DFT results

formula & space group & functional & R at λ = 450 nm [%] & R at λ = 550 nm [%] & R at λ = 633 nm [%] & R at λ = 650 nm [%] \\
\hline
PtGe2 & P-1 & r2SCAN meta-GGA & 52 & 53 & 54 & 54 \\